Within transition-state theory on rev-vdW-DF2//r2SCAN+rVV10, acetylacetone (enol) adsorbed on a-SiO2 with an OH site density of 4.1 sites/nm² (1.45 nm² cell) (remark: not checked against measurements; one patch of a glass that a learned potential made; the slab has a lower form) is found to have a kB T² d ln k_des/dT for molecular desorption at 250 °C of 0.97 eV, a base-10 logarithm of the rate constant for desorption of the intact molecule in s⁻¹ at 150 °C of 6.5, a base-10 logarithm of the rate constant for desorption of the intact molecule in s⁻¹ at 250 °C of 8.7, a base-10 logarithm of the rate constant for desorption of the intact molecule in s⁻¹ at 350 °C of 10.2 and a base-10 logarithm of the rate constant for desorption of the intact molecule in s⁻¹ at 450 °C of 11.3.

Tris(dimethylamino)silane adsorbed on a full inhibitor layer of (dimethylamino)trimethylsilane (bound by SiMe3(NMe2) → SiC5H14N* + ½ H2; 2.0 per nm²), less one molecule per cell, on bare W(110) (1.48 nm² cell) was studied in transition-state theory on optB88-vdW//r2SCAN+rVV10 (remark: not checked against measurements; with estimated vibrations), where its kB T² d ln k_des/dT for molecular desorption at 250 °C equals 1.35 eV, its base-10 logarithm of the rate constant for desorption of the intact molecule in s⁻¹ at 150 °C equals 5.0, its base-10 logarithm of the rate constant for desorption of the intact molecule in s⁻¹ at 250 °C equals 8.1 and its base-10 logarithm of the rate constant for desorption of the intact molecule in s⁻¹ at 350 °C equals 10.2.

Bis(ethylcyclopentadienyl)ruthenium adsorbed on a full inhibitor layer of acetylacetone (enol) (bound by Hacac → C5H7O2* + ½ H2; 2.5 per nm²) on bare (0001) face of ruthenium (1.57 nm² cell) was studied in transition-state theory on r2SCAN+rVV10 (remark: not checked against measurements; with estimated vibrations), where its kB T² d ln k_des/dT for molecular desorption at 250 °C equals 0.83 eV, its log10 of the desorption prefactor of the molecularly adsorbed species in s⁻¹ at 250 °C equals 18.2, its base-10 logarithm of the rate constant for desorption of the intact molecule in s⁻¹ at 150 °C equals 8.3, its base-10 logarithm of the rate constant for desorption of the intact molecule in s⁻¹ at 250 °C equals 10.2 and its base-10 logarithm of the rate constant for desorption of the intact molecule in s⁻¹ at 350 °C equals 11.5.

Mo(CO)6 adsorbed on a full inhibitor layer of HCOOH (bound by HCOOH + OH* → CHO2* + H2O; 4.5 per nm²), less one molecule per cell, on a-Al2O3 with an OH site density of 7.2 sites/nm² (1.11 nm² cell) was studied in transition-state theory on optB88-vdW//r2SCAN+rVV10 (remark: not checked against measurements; one patch of a glass that a learned potential made; the slab has a lower form; with estimated vibrations), where its kB T² d ln k_des/dT for molecular desorption at 250 °C equals 0.70 eV, its base-10 logarithm of the rate constant for desorption of the intact molecule in s⁻¹ at 150 °C equals 8.1, its base-10 logarithm of the rate constant for desorption of the intact molecule in s⁻¹ at 250 °C equals 9.7 and its base-10 logarithm of the rate constant for desorption of the intact molecule in s⁻¹ at 350 °C equals 10.8.

Within transition-state theory on rev-vdW-DF2//r2SCAN+rVV10, HfI4 adsorbed on a full inhibitor layer of acetic acid (bound by AcOH + OH* → C2H3O2* + H2O; 6.7 per nm²) on a-HfO2 with an OH site density of 6.7 sites/nm² (1.19 nm² cell) (remark: not checked against measurements; one patch of a glass that a learned potential made; with estimated vibrations) is found to have a kB T² d ln k_des/dT for molecular desorption at 250 °C of 1.38 eV, a base-10 logarithm of the rate constant for desorption of the intact molecule in s⁻¹ at 150 °C of 2.8, a base-10 logarithm of the rate constant for desorption of the intact molecule in s⁻¹ at 250 °C of 5.9 and a base-10 logarithm of the rate constant for desorption of the intact molecule in s⁻¹ at 350 °C of 8.1.

Within transition-state theory on rev-vdW-DF2//r2SCAN+rVV10, methoxo(methyl)bis(methylcyclopentadienyl)hafnium adsorbed on a full inhibitor layer of acetylacetone (enol) (bound by Hacac + NH2* → C5H7O2* + NH3; 3.4 per nm²) on a-Si3N4 with 4.3 NH2/nm² and 4.3 NH/nm² (1.16 nm² cell) (remark: not checked against measurements; one patch of a glass that a learned potential made; the slab has a lower form; with estimated vibrations) is found to have a kB T² d ln k_des/dT for molecular desorption at 250 °C of 0.61 eV, a base-10 logarithm of the rate constant for desorption of the intact molecule in s⁻¹ at 150 °C of 11.5 and a base-10 logarithm of the rate constant for desorption of the intact molecule in s⁻¹ at 250 °C of 12.9.

Within transition-state theory on r2SCAN+rVV10, bis(ethylcyclopentadienyl)ruthenium adsorbed on a full inhibitor layer of butanal (bound by butanal → C4H7O* + ½ H2; 5.6 per nm²), less one molecule per cell, on bare TiN(100) (1.78 nm² cell) (remark: not checked against measurements; with estimated vibrations) is found to have a kB T² d ln k_des/dT for molecular desorption at 250 °C of 0.57 eV, a log10 of the desorption prefactor of the molecularly adsorbed species in s⁻¹ at 250 °C of 18.2, a base-10 logarithm of the rate constant for desorption of the intact molecule in s⁻¹ at 150 °C of 11.4 and a base-10 logarithm of the rate constant for desorption of the intact molecule in s⁻¹ at 250 °C of 12.7.